Relaxed structures from a DFT study of the aqueous cleavage of the Sn-O bond of Sn(OH)3-OSn(OH)3 (a cluster model of SnO2) by H2O2 (keeping its O-O bond); 3 further explicit waters

They can include metastable forms and fragments. Learned potentials proposed many of the starting structures.

An intermediate (14 H, 12 O and 2 Sn atoms, singlet), relaxed in B3LYP-D4 in a continuum of water:
28
pbc="F F F"
O -3.366 -1.541 -1.108
Sn -1.455 -0.906 -1.062
O -2.103 0.072 0.818
O -1.62 0.985 -1.815
O 0.586 -0.319 -0.761
Sn 1.571 0.489 0.962
O -0.869 -2.395 0.454
O 0.577 -0.976 2.013
O 3.285 -0.47 0.509
O -0.17 1.731 1.111
O -0.36 2.599 -0.034
O -0.9 -2.055 -2.626
O 2.149 2.095 -0.532
O 2.502 1.456 2.473
H -3.488 -2.181 -1.827
H -1.408 0.765 1.087
H -2.548 1.232 -1.96
H -0.373 -3.142 0.076
H 1.148 -1.407 2.668
H 3.142 -1.097 -0.217
H 1.311 2.626 -0.577
H 1.899 2.09 2.891
H 0.921 0.087 -1.578
H -2.232 -0.515 1.582
H -0.249 -1.938 1.141
H -0.853 2.033 -0.704
H 2.847 2.689 -0.208
H 0.057 -2.008 -2.776

An intermediate (14 H, 12 O and 2 Sn atoms, singlet), relaxed in B3LYP-D4 in a continuum of water:
28
pbc="F F F"
O -3.61 -1.261 0.606
Sn -1.947 -0.286 0.015
O -0.832 -1.975 0.265
O -2.949 1.387 -0.488
O -0.117 0.561 -0.636
Sn 1.893 0.772 0.134
O 0.983 1.027 1.957
O 3.705 0.603 1.031
O 1.926 2.695 -0.496
O 1.612 -1.504 0.622
O 2.272 -2.327 -0.363
O -1.422 0.347 2.018
O -2.214 -0.999 -2.104
O 2.588 -0.053 -1.612
H -4.379 -0.67 0.594
H -1.245 -2.598 0.884
H -2.345 2.127 -0.66
H -2.259 -0.296 -2.777
H 4.402 0.484 0.367
H 1.545 3.283 0.176
H -1.533 -1.625 -2.409
H 1.953 0.073 -2.335
H -0.249 1.197 -1.358
H 0.608 -1.754 0.513
H 1.53 0.702 2.69
H 2.469 -1.636 -1.065
H -0.418 0.648 2.068
H -1.966 1.077 2.362

The products' complex (14 H, 12 O and 2 Sn atoms, singlet), relaxed in B3LYP-D4 in a continuum of water:
28
pbc="F F F"
O -0.834 1.353 -1.799
Sn 0.658 0.151 -2.408
O 0.711 -1.439 -1.148
O 2.221 0.751 -3.483
O 1.711 1.226 -0.815
Sn -0.772 0.085 2.265
O -0.378 1.563 3.592
O -0.314 -1.597 3.302
O -1.344 -1.154 0.486
O 1.174 0.186 1.435
O 1.797 -1.112 1.321
O -0.246 -0.758 -3.97
O -1.189 1.681 0.764
O -2.727 0.105 2.759
H -1.658 1.165 -2.278
H 0.685 -2.285 -1.626
H 2.141 0.426 -4.395
H 0.577 1.646 3.738
H 0.528 -1.938 2.957
H -1.701 -2.021 0.744
H -0.735 2.515 0.969
H -3.285 -0.215 2.033
H 1.485 0.869 0.126
H 2.679 1.205 -0.899
H -0.594 -1.333 -0.159
H 1.522 -1.387 0.408
H -1.046 1.511 -0.225
H -1.065 -1.2 -3.695
